Formula; Space group; Case; Method; Remark; Result
WV4Al; F-43m; -; MACE-MPA-0 (machine-learned potential); -; "VRH shear modulus G 57.27 GPa; VRH Young's modulus 156.2 GPa; C11 259.1 GPa; C12 156.0 GPa; C44 61.45 GPa; largest normal-mode wavenumber at the simulation cell's Brillouin-zone center 227.1 1/cm"
AgCuCdSnSe2S2; C2; (1+1) SL; PBEsol; -; enthalpy of formation -0.34 eV atom⁻¹
Ni2Pd2Si; Cmmm; 1 + 1 superlattice; LAK; doubtful: it includes the strain energy of another functional's geometry; enthalpy of formation -0.15 eV atom⁻¹
NbSeTe; -; sheet; r2SCAN+rVV10; -; electronic density of states near the Fermi level (within about 0.2 eV) 0.995 states/eV per atom